HSE06 ΔSCF on r2SCAN+rVV10 geometries gives an Al atom (in a molecule with no bond to the surface; bonded to 3 C) of intact adsorbed Al2Me6 on hydroxylated alpha-phase Al2O3 (0001) with 15.3 × 10¹⁴ bridging OH groups per cm² (0.73 nm⁻² coverage) (remark: not checked against measurements; partly dissociated, with a bond stretched by over 18%) a core-level Al 2p3/2 binding-energy shift (relative to Al bonded to 4 C in gaseous Al2Me6) of -2.12 eV.